DFT results

Calculations on hexagonal Al₆FeGe₂ (10-10) (space group P-62m, No. 189) (5.8 Å film) with r²SCAN+rVV10 yield an electronic DOS in a window of about ±0.2 eV centered on the Fermi energy of 0.324 states/eV per atom.
Calculations on tetragonal SnCuAg₂Se₄ (100) (space group I-42m, No. 121) (11.4 Å film) with HSE06 yield an electronic DOS in a window of about ±0.2 eV centered on the Fermi energy of 0.292 states/eV per atom.